Computed values

Q: What does DFT-PBEsol give for VNbO₄ (Cmmm, orthorhombic) (ε_biax = +2% in the (010) plane)?
A: The mean atomic volume is 11.1 Å3/atom.